[r2SCAN+rVV10] tetragonal (P42/nmc) ZrO2 with Mn on 6.25% of the cation sites and compensating vacancies on 3.12% of the O sites, stress-free, one quasi-random Zr30Mn2O62 cell: average effective coordination number of Mn = 5.2, mean interatomic distance from Mn to its bonded neighbors = 2.141 angstrom, average effective coordination number of Zr = 6.7, mean interatomic distance from Zr to its bonded neighbors = 2.153 angstrom, average effective coordination number of O = 3.4, mean interatomic distance from O to its bonded neighbors = 2.153 angstrom